Simulation summary

Crystal	Method	Remark	Reaction energy at infinite separation of the adsorbed species [eV]
elementary step MoCl5* + B* → MoCl4* + BCl* on Mo(321)	r2SCAN+rVV10//rev-vdW-DF2	this method puts whole depositions too far uphill	-0.39